Calculated properties

formula; symmetry; system; method; result; experiment
MgSiSb2; R-3m; -; PBE; formation energy 0.07 eV/atom; -
Sr2NI; R-3m; -; PBE; "lowest optical phonon at the zone centre (negative if imaginary) 60.38 cm⁻¹; mean electronic relative permittivity 5.535; long-wavelength refractive index (mean over directions) 2.353"; -
RbAu3Se2; P-3m1; -0.75% uniaxial strain along [0001]; HSE06@PBE; computed smallest direct gap 2.674 eV; -
FeSi-type CoSi; -; -; AM05; "longitudinal speed of sound in a polycrystal 7.945 km/s; transverse speed of sound in a polycrystal 4.468 km/s; elastic Debye temperature 675.3 K"; Debye temperature = 625 K (B20, from elastic constants)